Computed values

compound, space group, case, method, cutoff frequency for 50% of the phonon heat transport [cm^-1], cutoff frequency for 90% of the phonon heat transport [cm^-1]
ZnAlPSe, #160, at a temperature of 300 K, r²SCAN, 58, 166